Simulation summary

| Formula | Space group | System | Theory | Energy relative to the unstrained cell [meV/atom] | Mean in-plane stress, positive in tension [GPa] |
|---|---|---|---|---|---|
| zinc-blende AlP | F-43m | +3% biaxial strain in the (111) plane, other dimensions held | PBEsol | 23.05 | 5.647 |